Computed values

compound & symmetry & case & method & remark & result \\
\hline
tetragonal LiAgBa2Te2F2 & P-4m2 & - & r2SCAN & - & volume per atom 24.9 Å³/atom \\
orthorhombic Sc2TaVO8 & Amm2 & - & r2SCAN & - & calculated E_g^dir 3.673 eV \\
tetragonal HfTiGe & P4/nmm & +3% biaxial strain in the (110) plane & r2SCAN & doubtful & energy relative to the unstrained structure 28.50 meV/atom \\
Al3BNAs3 & Cm & - & PET-MAD-S 1.6 (machine-learned potential) & - & polycrystalline shear modulus in the Voigt-Reuss-Hill approximation 54.21 GPa; polycrystalline Young's modulus (Hill) 135.3 GPa; ν (Hill average) 0.248; longitudinal wave speed c_L in a polycrystal 6.376 km s⁻¹; v_t (polycrystal) 3.690 km s⁻¹; θ_D from the mean sound velocity 472.1 K \\
orthorhombic Ta4MoSi3 & Cmmm & at 2 GPa & r2SCAN & - & volume per atom 15.6 Å³/atom \\
tetragonal Ti5Mo4Cu & P4/mmm & - & MS1 & doubtful: it includes the strain energy of another functional's geometry & formation energy from the elements -0.07 eV per atom \\
cubic NbCo4Pt & F-43m & +3% biaxial strain in the (001) plane & r2SCAN & doubtful & volume per atom 13.0 Å³/atom \\
rhombohedral MgCd4S3Te2 & R3m & +3% uniaxial strain along [0001] & r2SCAN & - & volume per atom 29.1 Å³/atom \\